Simulation summary

## Mg4La4N4S3O in Cm
r2SCAN meta-GGA results
atomic volume: 19.1 A^3/atom

## strontium platinum germanide (Sr3Pt4Ge2) in C2/m, #12
r2SCAN+D3(BJ) results
atomic volume: 22.9 A^3/atom